Ca3YSe4(010) slab (Cmmm), terminated by Ca2Se2 over CaYSe2 | r2SCAN+rVV10 | work function φ 2.12 eV
Ti4SiC2(130) slab (Cmcm), terminated by Si over Ti | r²SCAN | work function φ 4.15 eV
CaCo2Ge2(103) slab (I4/mmm), terminated by Co over Ge | r²SCAN | work function φ 3.85 eV
bcc cesium(100) slab, terminated by Cs over Cs | r²SCAN | work function φ 1.89 eV [measured: Cs (Im-3m): work function = 1.94 eV (mean of literature values)]